Calculated properties

r2SCAN+rVV10 gives the (111) face of tetragonal ThSnS (P4/nmm, no. 129) a specific surface energy of 1.1 J/m2. r2SCAN+rVV10 predicts that CoSc3O6 (R-3) has a formation energy per atom of -3.3 eV/atom. Boltzmann equation in PET-MAD, on a structure that the potential relaxed and DFT didn't gives tetragonal Sr₄SnBr₁₀ (P4/n, no. 85) (temperature: 300) a mode-averaged relative phonon linewidth ⟨Γ/ω⟩ (MLFF + BTE, 300 K) of 16.00 %. r2SCAN+U gives tetragonal Mn₂HF₃ (P4/nmm, no. 129) a theoretical energy band gap of 1.2 eV.